Crystal  Space group  System  Functional  Remark  Result  experiment
Pt2NiZn  I4/mmm  (100) surface, 3.9 Å film  WC  -  net magnetic moment 0.17 μB/atom  -
zinc blende MgSe  F-43m, cubic  Bi substituting for Se (Bi_Se), substitution level 1/27  r2SCAN  -  net spin moment of the cell 1 μB; largest spin moment on one atom 0.325 μB  -
monoclinic In2Ag7Au3  P2/m, monoclinic  Cd substituting for In (Cd_In), substitution level 1/4  PBEsol  -  density of states within about 0.4 eV of the Fermi level 0.318 states/eV per atom  -
cubic K2CsSb  Fm-3m, cubic  -  LDA  -  calculated smallest direct gap 0.731 eV  band gap 1.0 eV
monoclinic Zn5Au2Ir  C2/m, monoclinic  -  SOGGA  -  density of states within about 0.4 eV of the Fermi level 0.291 states/eV per atom  -
hexagonal TaSe2  P-6m2, hexagonal  Y substituting for Ta (Y_Ta) (site 3 of 3), x_Y = 6.25%  HSE06+D3(BJ)  doubtful: the cells may differ in a second way, such as a distortion that only some of them made, so their differences needn't come from the stated change  density of states within about 0.4 eV of the Fermi level 0.398 states/eV per atom  -
triclinic Y3Te2S2  P-1, triclinic  neutral Y vacancy (V_Y) (next to 4 S and 2 Te), 35 atoms per supercell  PBEsol  doubtful: it relaxed to a cell whose proportions differ from the given one's by over 8%  density of states within about 0.4 eV of the Fermi level 0.179 states/eV per atom  -
monoclinic SnPt2SrAs  P2_1/m, monoclinic  (010) surface plane, slab thickness = 4.5 Å  HSE06  doubtful: it includes the strain energy of another functional's geometry  surface energy 0.68 J/m2  -
monoclinic YBa2B2O6Cl  P2_1/m, monoclinic  neutral Ba vacancy (V_Ba) (15-fold site), 48 atoms per supercell  r2SCAN  -  mean outward shift of the defect site's first shell of neighbours 0.121 Å; largest shift of a host atom 0.402 Å  -
trigonal ZnCo2ScGe2  P-3m1, trigonal  (11-20) surface plane, slab thickness = 5.9 Å  HSE06  -  density of states within about 0.2 eV of the Fermi level 0.523 states/eV per atom  -
trigonal ordered In0.375Ga0.625Se  P3m1, trigonal  neutral Ga vacancy (V_Ga) (site 3 of 5), 64-atom supercell, referenced to the pure elements  rVV10  -  formation energy 2.12 eV  -
AuSn4Sb  C2/c  (001) surface, 5.9 Å film  PBEsol  -  density of states within about 0.2 eV of the Fermi level 0.412 states/eV per atom  -
tetragonal V4TiZrGe4  P4/m, tetragonal  -  AM05  doubtful: it includes the strain energy of another functional's geometry  formation energy -0.41 eV/atom  -
chalcopyrite SnZnAs2  -  Rh substituting for Zn (Rh_Zn), substitution level 1/8  r2SCAN  doubtful  substitution energy 1.12 eV  -
tetragonal SnBaSO2  P4/mmm, tetragonal  -  AM05  -  volume 18.2 Å³/atom  -
rhombohedral ordered Mg0.2Cd0.8Te  R3m, rhombohedral  (11-20) surface plane, slab thickness = 4.6 Å  MACE-MPA-0+D3(BJ) (machine-learned potential)  -  surface energy 0.33 J/m2  -